Q: What does r2SCAN+rVV10 give for a 5-atom manganese cluster on the bare (0001) face of β-Si3N4 (lowest-lying isomer found, unreacted with the support) (remark: this method missed its lab check; the surface is metastable, as it has a lower form)?
A: The energy gain per atom on clustering of isolated adatoms (positive if clustering is favorable) is -0.58 eV, the cluster binding energy per atom with respect to atoms in vacuum (> 0 if bound) is 3.91 eV and the E_3 + E_2 − E_N (adsorbed clusters, N the total number of atoms) is -0.21 eV.

Q: What does RPBE give for the RuO2(110)-supported Sb_2 cluster (bare support) (lowest-lying isomer found, unreacted with the support) (remark: the same calculation in r2SCAN+rVV10 missed its lab check; the slab's magnetism may be an artefact; a cluster changed between flat and heaped in this method)?
A: The energy gain per atom on clustering of isolated adatoms (positive if clustering is favorable) is 0.49 eV, the E_detach (one atom to an isolated adatom) is 0.98 eV and the cluster binding energy per atom with respect to atoms in vacuum (> 0 if bound) is 2.52 eV.

Q: What does RPBE give for Sb_2 cluster adsorbed on Ag(111) (lowest-lying isomer found, unreacted with the support) (remark: the same calculation in r2SCAN+rVV10 missed its lab check)?
A: The energy gain per atom on clustering of isolated adatoms (positive if clustering is favorable) is 0.24 eV, the E_detach (one atom to an isolated adatom) is 0.47 eV and the cluster binding energy per atom with respect to atoms in vacuum (> 0 if bound) is 2.28 eV.

Task: estimate the r2SCAN+rVV10 result for titanium cluster (n = 2) on a monolayer MoTe2 support (lowest-lying isomer found, unreacted with the support) (remark: this method missed its lab check; its magnetic state differs between methods).
Answer: energy gain per atom on clustering of isolated adatoms (positive if clustering is favorable) 0.39 eV, E_detach (one atom to an isolated adatom) 0.78 eV, formation energy per metal atom (reference: bulk metal) 2.67 eV and cluster binding energy per atom with respect to atoms in vacuum (> 0 if bound) 2.21 eV

Q: What does r2SCAN+rVV10 give for a 3-atom Zn cluster adsorbed on H-passivated Si(100)-2×1, one H bonded to every dimer atom (lowest-lying isomer found, unreacted with the support) (remark: this method missed its lab check)?
A: The energy gain per atom on clustering of isolated adatoms (positive if clustering is favorable) is 0.19 eV, the E_detach (one atom to an isolated adatom) is 0.35 eV, the formation energy per metal atom (reference: bulk metal) is 1.22 eV and the cluster binding energy per atom with respect to atoms in vacuum (> 0 if bound) is 0.47 eV.

Q: What does rev-vdW-DF2 give for Al_5/1T-SnS2 (monolayer) (lowest-lying isomer found, unreacted with the support) (remark: the same calculation in r2SCAN+rVV10 missed its lab check; the intact adatom is only metastable; a larger cell may hold a lower, longer shape; rests on an intact structure that is metastable against reacting with the surface)?
A: The energy gain per atom on clustering of isolated adatoms (positive if clustering is favorable) is 0.13 eV and the E_detach (one atom to an isolated adatom) is -0.86 eV.

Q: What does GGA-PBEsol give for Ti_2 cluster adsorbed on Rh(111) (lowest-lying isomer found, unreacted with the support) (remark: the same calculation in r2SCAN+rVV10 missed its lab check; rests on an intact structure that is metastable against reacting with the surface)?
A: The energy gain per atom on clustering of isolated adatoms (positive if clustering is favorable) is -0.15 eV, the E_detach (one atom to an isolated adatom) is -0.30 eV, the formation energy per metal atom (reference: bulk metal) is -1.12 eV and the cluster binding energy per atom with respect to atoms in vacuum (> 0 if bound) is 6.94 eV.

Q: What does rev-vdW-DF2 give for a 6-atom Sn cluster on monolayer MoSe2 (lowest form found, unreacted with the surface) (remark: the same calculation in r2SCAN+rVV10 missed its lab check)?
A: The energy gain per atom on clustering of isolated adatoms (positive if clustering is favorable) is 1.66 eV, the E_detach (one atom to an isolated adatom) is 2.29 eV, the E_4 + E_2 − E_N (adsorbed clusters, N the total number of atoms) is 2.58 eV and the E_3 + E_3 − E_N (adsorbed clusters, N the total number of atoms) is 2.95 eV.